Computed values

PBEsol + Landauer transport run on Ti at the Σ3 (111) symmetric tilt boundary about [1-10] in bcc W, occupying W lattice sites, 2.87 solutes per nm² (remark: the same calculation in r2SCAN missed its lab check on pure metals' clean boundaries; the solute hardly binds there; the solute's site lies off the boundary plane; the functionals differ widely on the added resistance; may not be converged) finished: additional specific resistance due to the solute = -0.040 fΩ m², AR = 1.37 fΩ m², mean probability of electron backscattering at the interface = 56.1 %, Landauer conductance per unit cross-sectional area = 0.4082 ×10¹⁵ S/m²